{"formula": "RhCl(PF3)2 adsorbed on O-precovered Rh(111) with 5.1 O atoms per nm²", "case": "surface cell area 1.57 nm²", "xc": "r²SCAN+rVV10//rev-vdW-DF2", "remark": "the same calculation in rev-vdW-DF2 missed its lab check on clean surfaces; it may split as it lands; the slab's lower magnetic state isn't used", "change in adsorption energy relative to the clean surface (positive = weaker binding) [eV]": 0.77}
{"formula": "Co(tmeda)Cl2 adsorbed on Si-terminated CoSi2(111) precovered with 8.1 Cl per nm²", "case": "1.49 nm² cell, tmeda: tetramethylethylenediamine", "xc": "rev-vdW-DF2", "remark": "this method missed its lab check on clean surfaces; the surface itself rearranges; an adsorbed state may be short-lived; the clean surface was searched harder than the layer; it binds differently on the clean surface", "change in adsorption energy relative to the clean surface (positive = weaker binding) [eV]": 1.38}
{"formula": "CH2 on C6H6/Mo(110) at a precoverage of 1.7 C6H6/nm²", "case": "surface cell area 1.75 nm²", "xc": "r²SCAN+rVV10//rev-vdW-DF2", "remark": "the same calculation in rev-vdW-DF2 missed its lab check on clean surfaces; the clean surface's cell may differ in width", "change in adsorption energy relative to the clean surface (positive = weaker binding) [eV]": -0.03}
{"formula": "Ru(CH2CHCHCH2)(PhEt) adsorbed on Ru(0001) precovered with 10.1 H per nm²", "case": "1.59 nm² cell, PhEt: ethylbenzene", "xc": "RPBE//rev-vdW-DF2", "remark": "the same calculation in rev-vdW-DF2 missed its lab check on clean surfaces; an adsorbate's ring lies on the surface, and has nearly left its metal; a bond is so stretched that an adsorbate may be little more than its pieces; the search may have missed a lower arrangement of the layer", "change in adsorption energy relative to the clean surface (positive = weaker binding) [eV]": 0.76}